## orthorhombic nickel germanide(010), 5.2 Å slab
PBEsol results
density of electronic states g(E) within roughly 0.4 eV on either side of the Fermi level: 0.567 states/eV per atom

## Li3Ag5 (space group P3m1)
WC results
density of electronic states g(E) within roughly 0.4 eV on either side of the Fermi level: 0.322 states/eV per atom